{"formula": "otherwise clean (110)-oriented InAs surface", "case": "reaction CH3* → CH2* + H* (decomposition of an adsorbed fragment; the group's H moves to a surface As atom that is bonded to its site, and its C atom bonds to a surface In atom that is two bonds from its site) at two bonded surface atoms (In-CH3 and As-H), 1.57 nm² simulation cell", "xc": "rev-vdW-DF2//r2SCAN+rVV10", "remark": "not checked against measurements", "reaction energy ΔE [eV]": 1.77}
{"formula": "gaseous Ge(NH2)(dmamp)", "case": "name: amido(1-dimethylamino-2-methyl-2-propoxo)germanium", "xc": "B2GP-PLYP-D3(BJ)//ωB97X-D3(BJ)", "remark": "not checked against measurements; the ion is at best metastable; a dipole-bound anion wouldn't show in this basis", "adiabatic electron affinity (rearranged anion) [eV]": -0.41}
{"formula": "non-crystalline In–Ga–Zn oxide with [In]:[Ga]:[Zn] = 2:1:2", "case": "Zn atom (bonded to 4 O; 3.28 Å from the defect) at an O vacancy with one H 3.5 Å away (charge -1; as H on metal; the missing O was bonded to 1 In, 1 Ga and 1 Zn; the metals nearest to the vacant site are Zn at 1.7 Å, In at 1.9 Å, In at 2.4 Å, Zn at 3.3 Å and In at 3.4 Å)", "xc": "r2SCAN meta-GGA", "remark": "not checked against measurements; a learned potential made the glass; it may ionize in a larger cell; metals trap two of the electrons, and in HSE06 such forms are almost never as stable as charge +1; without the cell's charged background, about 0.2 eV higher per unit of positive charge; with the core hole its sign may differ", "initial-state zinc 1s core-electron binding energy minus its mean value in the film without defects [eV]": 0.18, "initial-state contribution to the Zn 1s binding energy shift, referenced to the same atom with no defect present [eV]": 0.01}
{"formula": "breaking of the Ge-Si bond in a cluster model of SiGe, GeH3-SiH3, by HF with H3O⁺ participation in the aqueous phase", "case": "1 M pre-complexed etchant, +3 explicit H2O, direct reaction, no adduct formed", "xc": "ωB97M-V/C-PCM//B3LYP-D4", "remark": "this method missed its lab check; ωB97M-V's barriers for Ge and SiGe are far above those from measured etch rates", "Gibbs free energy barrier at 25 °C (largest rise from the reactants or any preceding minimum) [kJ/mol]": 208.7, "lg(k/s⁻¹) per bond from Eyring theory at 25 °C and c(preassociated etchant) = 1 mol/L": -23.8}